Computed values

[the bands' velocities (r²SCAN, with PBEsol's spin-orbit correction)] HfTaZnGa4Ge in P2, spin-orbit: if heavy: Drude plasma energy at the r2SCAN level, with any correction for the spin-orbit interaction = 3.67 eV
[the bands' velocities (r²SCAN, with PBEsol's spin-orbit correction)] Ta2B in I4/m, spin-orbit: if heavy: Drude plasma energy at the r2SCAN level, with any correction for the spin-orbit interaction = 4.18 eV
[the bands' velocities (r²SCAN, with PBEsol's spin-orbit correction)] Mo3P2Te2 in R3m, spin-orbit: if heavy: Drude plasma energy at the r2SCAN level, with any correction for the spin-orbit interaction = 2.75 eV